Task: estimate the r2SCAN result for Pt₅Cu₇ intermetallic [C2/m, #12].
Answer: shortest distance between two atoms 2.582 Å

Q: What does HSE06 give for Cu2 Mg1 S1 Se3 Si1 [Cm, #8]?
A: The shortest distance between two atoms is 2.150 Å.

Q: What does HSE06 give for the magnesium lutetium titanium oxide MgLu₂TiO₆ [P2₁/c, #14]?
A: The shortest distance between two atoms is 1.934 Å.

Q: What does r2SCAN give for WTi2VC4 [C2/m]?
A: The shortest distance between two atoms is 2.118 Å.